{"formula": "Sr3GeS4", "sg": "Pmn21", "xc": "r²SCAN+rVV10", "splitting of the top two valence bands [eV]": 0.00}
{"formula": "K2NaTlBr4", "sg": "P2/m", "xc": "r²SCAN+rVV10", "splitting of the top two valence bands [eV]": 0.99}
{"formula": "Al10PtBa3O20", "sg": "No. 12", "xc": "r2SCAN meta-GGA", "splitting of the top two valence bands [eV]": 0.32}
{"formula": "SrLiBr3", "sg": "No. 15", "xc": "r²SCAN+rVV10", "splitting of the top two valence bands [eV]": 0.03}
{"formula": "CuInZrS3", "sg": "P21/m", "xc": "r2SCAN meta-GGA", "splitting of the top two valence bands [eV]": 0.00}
{"formula": "RbKTi4P6O24", "sg": "No. 148", "xc": "r2SCAN meta-GGA", "splitting of the top two valence bands [eV]": 0.03}
{"formula": "SrGe2O5", "sg": "No. 2", "xc": "r2SCAN meta-GGA", "splitting of the top two valence bands [eV]": 0.15}
{"formula": "CsSiBO4", "sg": "No. 33", "xc": "r2SCAN meta-GGA", "splitting of the top two valence bands [eV]": 0.00}
{"formula": "C11H17Br2InN4OS", "sg": "No. 2", "xc": "r²SCAN+rVV10", "splitting of the top two valence bands [eV]": 0.11}
{"formula": "ZnTiS3O12", "sg": "No. 161", "xc": "r2SCAN meta-GGA", "splitting of the top two valence bands [eV]": 0.00}
{"formula": "Li5GeP3", "sg": "P21/c", "xc": "r2SCAN meta-GGA", "splitting of the top two valence bands [eV]": 0.00}
{"formula": "Ba4Se3S", "sg": "No. 47", "xc": "r²SCAN+rVV10", "splitting of the top two valence bands [eV]": 0.00}
{"formula": "TlSrTeI", "sg": "R3m", "xc": "r²SCAN+rVV10", "splitting of the top two valence bands [eV]": 0.37}
{"formula": "LiScMo2O8", "sg": "P-3m1", "xc": "r2SCAN meta-GGA", "splitting of the top two valence bands [eV]": 0.02}
{"formula": "C7H13ClN2O", "sg": "P-1", "xc": "r²SCAN+rVV10", "splitting of the top two valence bands [eV]": 0.36}
{"formula": "KAsBrF3", "sg": "P-1", "xc": "r2SCAN meta-GGA", "splitting of the top two valence bands [eV]": 0.12}
{"formula": "HoKSiS4", "sg": "No. 4", "xc": "r2SCAN meta-GGA", "splitting of the top two valence bands [eV]": 0.02}
{"formula": "UGaNaO5", "sg": "No. 15", "xc": "r2SCAN meta-GGA", "splitting of the top two valence bands [eV]": 0.12}
{"formula": "PbSeO4", "sg": "No. 88", "xc": "r2SCAN meta-GGA", "splitting of the top two valence bands [eV]": 0.16}
{"formula": "ZrAg2BaF8", "sg": "No. 10", "xc": "r2SCAN meta-GGA", "splitting of the top two valence bands [eV]": 0.29}
{"formula": "C20H12B2Br2", "sg": "No. 14", "xc": "r²SCAN+rVV10", "splitting of the top two valence bands [eV]": 0.00}
{"formula": "Sm6WO12", "sg": "R-3", "xc": "r2SCAN meta-GGA", "splitting of the top two valence bands [eV]": 0.00}
{"formula": "Al7Ca6O16F", "sg": "No. 122", "xc": "r2SCAN meta-GGA", "splitting of the top two valence bands [eV]": 0.00}
{"formula": "Bi2Pb3Te6", "sg": "No. 166", "xc": "r²SCAN+rVV10", "splitting of the top two valence bands [eV]": 0.08}
{"formula": "C7H12O4", "sg": "No. 2", "xc": "r²SCAN+rVV10", "splitting of the top two valence bands [eV]": 0.00}
{"formula": "CsNS2O4F2", "sg": "No. 14", "xc": "r2SCAN meta-GGA", "splitting of the top two valence bands [eV]": 0.00}
{"formula": "Mo2W3Mg5Sr10O30", "sg": "No. 87", "xc": "r2SCAN meta-GGA", "splitting of the top two valence bands [eV]": 0.00}
{"formula": "Cr2MgAg2O8", "sg": "No. 38", "xc": "r2SCAN meta-GGA", "splitting of the top two valence bands [eV]": 0.37}
{"formula": "NaErSi2O6", "sg": "C2/c", "xc": "r2SCAN meta-GGA", "splitting of the top two valence bands [eV]": 0.10}
{"formula": "TlRbCs2Cl4", "sg": "No. 10", "xc": "r²SCAN+rVV10", "splitting of the top two valence bands [eV]": 0.87}
{"formula": "AuRb5O2Te", "sg": "No. 123", "xc": "r²SCAN+rVV10", "splitting of the top two valence bands [eV]": 0.00}
{"formula": "C8H7N3OS", "sg": "No. 14", "xc": "r²SCAN+rVV10", "splitting of the top two valence bands [eV]": 0.00}